* Er2Fe12P7 [Pm]: r2SCAN K0 122 GPa
* rhombohedral CeBr2 [R3m]: r²SCAN+rVV10 effective density of states for holes at room temperature 1.6e+20 per cm³, energy offset ΔE to the next same-spin valence band 0.47 eV
* Co(BF4)F [C2/c]: r²SCAN+U magnitude of the B quadrupole coupling constant 0.032 MHz, highest-frequency B NQR line 0.016 MHz
* tetragonal LaRh2Ga2 [I4/mmm]: r2SCAN electric field gradient Vzz at La -15.7 ×10²¹ V/m², asymmetry parameter η of the La EFG tensor 0.00, magnitude of the La quadrupole coupling constant 78.4 MHz, highest-frequency La NQR line 16.8 MHz, electric field gradient Vzz at Rh 2.65 ×10²¹ V/m², asymmetry parameter η of the Rh EFG tensor 0.00
* tetragonal CsInPo2 [I4/mcm]: r²SCAN+rVV10 volume per atom 41.1 Å³ per atom
* tetragonal Zr2NiPtCu2In2 [P-4m2]: r2SCAN enthalpy of formation -0.52 eV/atom
* monoclinic Sr2GaTaO6 [C2/m]: r2SCAN 4s orbital population per Ga atom (occupied states) 0.5, occupied Ga 4s band centre relative to the VBM -6.21 eV, 4p orbital population per Ga atom (occupied states) 0.7, occupied Ga 4p band centre relative to the VBM -3.95 eV, 5d orbital population per Ta atom (occupied states) 2.4, occupied Ta 5d band centre relative to the VBM -3.57 eV
* CaPaTaS6 [P-31c]: HSE06 calculated minimum direct band gap 2.38 eV, calculated Eg (with SOC) 2.25 eV, calculated SOC-corrected minimum direct gap 2.35 eV
* orthorhombic SrLa4Al4TiO15 [Cmmm]: r²SCAN shifted to the HSE06 gap n∞ 2.05, electronic part of the relative permittivity (εel) 4.21, index of refraction at 589 nm 2.09, static electronic birefringence 0.011, Δn(589 nm) 0.013, Abbe's number 37
* cubic RhPtZnGa [F-43m]: r2SCAN intensity reflection coefficient at 450 nm 36 %, intensity reflection coefficient at 550 nm 46 %, intensity reflection coefficient at 633 nm 51 %, intensity reflection coefficient at 650 nm 51 %
* monoclinic MnRhZn [Cm]: r2SCAN electric field gradient Vzz at Zn 2.74 ×10²¹ V/m², asymmetry parameter η of the Zn EFG tensor 0.61, magnitude of the Zn quadrupole coupling constant 8.09 MHz, highest-frequency Zn NQR line 2.28 MHz
* orthorhombic Sr2CdAs2 [Cmc21]: r²SCAN+rVV10 shifted to the HSE06 gap n∞ 2.97, electronic part of the relative permittivity (εel) 8.84, index of refraction at 589 nm 3.56, static electronic birefringence 0.056, Δn(589 nm) 0.161, optical absorption edge at 1 μm⁻¹ (direct transitions only) 1.42 eV
* orthorhombic Sr2ZrO4 [Pbam]: r2SCAN electric field gradient Vzz at Sr -8.17 ×10²¹ V/m², asymmetry parameter η of the Sr EFG tensor 0.19, magnitude of the Sr quadrupole coupling constant 60.2 MHz, highest-frequency Sr NQR line 10.0 MHz, electric field gradient Vzz at Zr 12.9 ×10²¹ V/m², asymmetry parameter η of the Zr EFG tensor 0.97
* monoclinic Sr2Ag2Au [C2/m]: r2SCAN (remark: metallic, and in good metals electrons carry most of the heat) Pugh ratio (K/G) 2.29, longitudinal speed of sound 2.92 km/s, speed of sound (transverse waves) 1.54 km/s, average sound velocity 1.72 km/s, characteristic Debye temperature Θ 169 K, minimum phonon thermal conductivity 0.36 W/m·K
* triclinic Cu2InAlSeS3 [P1]: r2SCAN volume per atom 20.5 Å³ per atom
* cubic MgIr2Al [Fm-3m]: r2SCAN 5d orbital population per Ir atom (occupied states) 8.3, centroid of the occupied Ir 5d PDOS (EF = 0) -2.54 eV, 3p orbital population per Al atom (occupied states) 2.4, centroid of the occupied Al 3p PDOS (EF = 0) -3.93 eV
* orthorhombic Na6FeF8 [Immm]: HSE06 calculated band gap Eg 3.61 eV
* cubic Mg3TiNi2 [Fd-3m]: r2SCAN K0 86 GPa
* triclinic KHfCl14 [P1]: r²SCAN+rVV10 shortest Cl–Cl bond length 2.01 Å, Hf–Cl nearest-neighbor distance 2.36 Å, K–Cl nearest-neighbor distance 3.17 Å
* tetragonal NpTe2 [P4/nmm]: r²SCAN+rVV10 ρ_calc 9.09 g/cc
* BaIrZn2In [P4/mmm]: r2SCAN electric field gradient Vzz at Ba -1.34 ×10²¹ V/m², asymmetry parameter η of the Ba EFG tensor 0.00, magnitude of the Ba quadrupole coupling constant 7.64 MHz, highest-frequency Ba NQR line 3.82 MHz, electric field gradient Vzz at Zn -15.4 ×10²¹ V/m², asymmetry parameter η of the Zn EFG tensor 0.07
* monoclinic CuSnTe2 [P2/m]: r²SCAN+rVV10 electric field gradient Vzz at Cu 0.87 ×10²¹ V/m², asymmetry parameter η of the Cu EFG tensor 0.04, magnitude of the Cu quadrupole coupling constant 4.64 MHz, highest-frequency Cu NQR line 2.32 MHz
* orthorhombic CaCu2Ga5 [Immm]: r2SCAN intensity reflection coefficient at 450 nm 70 %, intensity reflection coefficient at 550 nm 72 %, intensity reflection coefficient at 633 nm 69 %, intensity reflection coefficient at 650 nm 68 %
* hexagonal Y3Ir2AgIn3 [P-62m]: r2SCAN volume per atom 21.7 Å³ per atom